Computed values

Crystal, Symmetry, Functional, Mixing energy relative to In3Ga2P5 and In3Al2P5 in the I-4m2 structure [meV atom⁻¹]
In3AlGaP5, C2221, HSE, 0.881